[hybrid DFT (HSE06)] SnGeBi2Te5 (space group R3m, rhombohedral), S substituting for Te (next to 6 Bi), 1-in-20 replacement: calculated widest gap in the density of states around EF = 0.265 eV, calculated HOMO-LUMO gap = 0.265 eV
[DFT (r2SCAN)] Ir4CuNi3 (space group Fmm2): D(E) averaged from about 0.4 eV below to about 0.4 eV above EF = 1.226 states/eV per atom, formation energy referenced to the Pmmn phases of IrNi and IrCu = 7.053 meV per atom
[HSE12s] Mg3Y3Ir2Au, (10-10) film, about 13 Å thick (on the ordered crystal's own axes), with Sc for the outermost Y: D(E) averaged from about 0.2 eV below to about 0.2 eV above EF = 0.544 states/eV per atom
[DFT (PBEsol)] Cr2CoB2 (space group P4/mbm, tetragonal): speed of sound (shear waves, polycrystal) = 4.974 km/s, Debye temperature from elastic constants = 808.0 K
[MS1] Sr3TaGa2O9 (space group P-3m1, trigonal), neutral Ga vacancy, 30 atoms/cell: D(E) averaged from about 0.4 eV below to about 0.4 eV above EF = 0.685 states/eV per atom
[r2SCAN+D3(BJ)] YAlCO (space group P63mc, hexagonal), (11-20) face, 3.4 Å thick: ionization potential (IP) = 3.60 eV
[DFT (PBEsol)] Pt3Ag2 (space group P-3m1, trigonal), (10-10) face, 9.5 Å thick: surface formation energy = 1.92 J/m2
[DFT-LDA] CaPtF6 (space group R-3, rhombohedral), Lu substituting for Ca, 1-in-4 replacement (remark: doubtful: it includes the strain energy of another functional's geometry): substitutional energy = -0.60 eV
[hybrid DFT (HSE06)] SnGe9Si2 (space group Cm, monoclinic), As substituting for Ge (site 4 of 9), 1-in-27 replacement (remark: doubtful: it includes the strain energy of another functional's geometry): substitutional energy = 0.70 eV
[DFT (r2SCAN)] Fe6CoNi3 (space group P4mm, tetragonal), Pt substituting for Ni (site 3 of 3), doped with 8.33% platinum: D(E) averaged from about 0.4 eV below to about 0.4 eV above EF = 0.708 states/eV per atom, near-EF spin polarization = -64.99 %, total magnetic moment per cell = 82.35 μ_B, largest single-site spin moment (m_max) = 2.984 μ_B
[TASK] Zr3Pd3Zn2Al (space group Amm2, orthorhombic): D(E) averaged from about 0.4 eV below to about 0.4 eV above EF = 0.542 states/eV per atom
[DFT (r2SCAN)] AuCu2Zn (space group P4/mmm, tetragonal), Ga substituting for Zn, 1-in-8 replacement: D(E) averaged from about 0.4 eV below to about 0.4 eV above EF = 0.294 states/eV per atom
[r2SCAN+SOC] ScPd14Zn (space group P4/mmm), neutral Pd vacancy (site 4 of 5), 32-atom cell, from the pure elements (remark: doubtful: it includes the strain energy of another functional's geometry): defect formation enthalpy ΔHf = 1.21 eV
[DFT (PBEsol)] L12 Ni3Fe (space group Pm-3m), (311) surface, 6.3 Å film: D(E) averaged from about 0.2 eV below to about 0.2 eV above EF = 1.056 states/eV per atom, near-EF spin polarization = -66.22 %, largest single-site spin moment (m_max) = 3.034 μ_B
[DFT (PBEsol)] Na2ThAg2Se4 (space group C2/m, monoclinic), (001) face, 6.9 Å thick: surface formation energy = 0.20 J/m2
[DFT (r2SCAN)] Rh2Sn (space group Pnma, orthorhombic), (110) face, 8.4 Å thick: surface formation energy = 1.75 J/m2
[SevenNet-0 (machine-learned potential)] InAl2NP2 (space group Imm2) (remark: without LO-TO splitting): highest Γ-point phonon frequency = 561 cm-1
[DFT (PBEsol)] Sc5In2Al (space group I4/mmm, tetragonal), (100) face, 6.7 Å thick: surface formation energy = 1.23 J/m2
[PET-OMat-S (machine-learned potential)] Zr5C3Sn2 (space group C2/m, monoclinic), N substituting for C (site 2 of 2), 1-in-9 replacement: substitutional energy = -1.63 eV
[DFT (PBEsol)] LiScPdSn (space group F-43m, cubic): B0 = 102 GPa
[MS2] alpha-GeS (remark: doubtful: it includes the strain energy of another functional's geometry): ΔEf = -0.27 eV/atom [lab value: formation enthalpy -69 kJ/mol (orthorhombic)]
[HSE06+D3(BJ)] ZrNiBi (space group Cmcm, orthorhombic), 2D form, layer count 1: D(E) averaged from about 0.2 eV below to about 0.2 eV above EF = 0.412 states/eV per atom
[DFT (r2SCAN)] V3Cr2Ru (space group P4/mmm, tetragonal), (101) face, 5.5 Å thick: surface formation energy = 3.47 J/m2
[hybrid DFT (HSE06)] BaCuSi (space group P4/nmm, tetragonal) (remark: doubtful: it includes the strain energy of another functional's geometry): ΔEf = -0.27 eV/atom
[optPBE-vdW] Y2Ir2O7 (space group Fd-3m, cubic), Se substituting for O (next to 2 Ir), 1-in-28 replacement (remark: doubtful: it includes the strain energy of another functional's geometry): substitutional energy = 4.68 eV
[hybrid DFT (HSE06)] Zn4Cd3InGa4 (space group I4mm): D(E) averaged from about 0.4 eV below to about 0.4 eV above EF = 0.294 states/eV per atom
[DFT (r2SCAN)] RuSn8 (space group P-62m, hexagonal): V/N = 25.5 Å^3/atom
[BLYP] BaPt4Si4 (space group I4/m, tetragonal), (100) face, 16.9 Å thick: calculated band gap = 0.00 eV
[DFT (r2SCAN)] NaCl-type InTe, I substituting for Te, 1-in-16 replacement (remark: doubtful): substitutional energy = 0.13 eV
[BLYP] Mg4ZnSe5 (space group I-4m2, tetragonal), (100) face, 6.2 Å thick: CBM depth below vacuum = 3.09 eV
[DFT (r2SCAN)] K3ScCl6 (space group R-3, rhombohedral), Ti substituting for Sc, 1-in-4 replacement: substitutional energy = 2.24 eV
[MACE-MPA-0 (machine-learned potential)] C54 TiSi2 (space group Fddd, orthorhombic), Sb substituting for Ti, 1-in-12 replacement: substitutional energy = 4.54 eV